Calculations on orthorhombic Pd2GeSi(100) surface (Pmma) (4.9 Å slab) with DFT (PBEsol) yield a theoretical band gap of 0.00 eV.

With DFT (PBE), we obtain for a neutral phosphorus vacancy in orthorhombic Pt10AuAlP2 (Pmmm) (28-atom supercell) a density of states within about 0.4 eV of the Fermi level of 0.660 states/eV per atom.

With DFT (PBEsol), we obtain for a cadmium-for-thallium substitution in cubic Li3TlTe3 (Pm-3m) (1/4 substitution) (remark: doubtful) a density of states within about 0.4 eV of the Fermi level of 0.393 states/eV per atom.

Calculations on LuAuSn (F-43m) with DFT (PBE) yield a lattice constant a of 6.659 Å, a density of 11.04 g/cm³, a mean distance to the nearest neighbour of 2.883 Å and a mean distance from Lu to its 4 nearest neighbours of 2.883 Å. Experiment gives it a = 6.563 Å (MgAgAs type, X-ray powder diffraction).

With DFT (PBEsol), we obtain for Pb6S5Se (P-3m1) a theoretical band gap of 0.36 eV.

Calculations on a neutral phosphorus vacancy (site 2 of 6) in trigonal InAl5P6 (P3m1) (48-atom supercell) with r2SCAN meta-GGA (remark: doubtful: the moment doesn't fit the electron count, so bands are partly filled on this k-mesh) yield a net spin moment of the cell of 0.778 μB and a largest spin moment on one atom of 0.056 μB.

With DFT (PBE), we obtain for a (001) film of HfVGe (about 7 Å thick (on the ordered crystal's own axes), with Pb for the outermost Ge) a mean distance to the nearest neighbour of 2.826 Å, a height between the outermost atoms of 7.249 Å and a distance from a replaced site to the nearest atom of the rest of the film of 3.046 Å.

Calculations on the (001) surface plane of moganite (SiO2) (C2/c) (13.7 Å slab) with r2SCAN meta-GGA yield a surface energy of 2.38 J/m². As measured, SiO2 (amorphous) has a mean surface energy of 0.27 J/m² (surface enthalpy).